| compound | symmetry | method | volume [Å³ per atom] |
|---|---|---|---|
| Ba2MgAu | Amm2 | DFT-HSE06 | 40 |
| TiW2N3 | P6_3mc | PET-OMAD-S (machine-learned potential) | 12 |
| In2AlGa3P6 | P1 | MACE-MPA-0 (machine-learned potential) | 23 |
| Y2InCu3O6 | C2/m | PET-MAD-S 1.6+D3(BJ) (machine-learned potential) | 15 |